BiZnSrF (#129), (001)-plane biaxial strain: +1%
functional: r2SCAN meta-GGA
strain energy: 1.210 meV/atom
average in-plane normal stress (+ tensile, − compressive): 0.793 GPa

ZnHg₄SeTe₄ (#160), +1% strain along [0001], no Poisson relaxation
functional: GAM
remark: doubtful: the differences between the cells may be largely numerical noise or rounding
strain energy: 0.407 meV/atom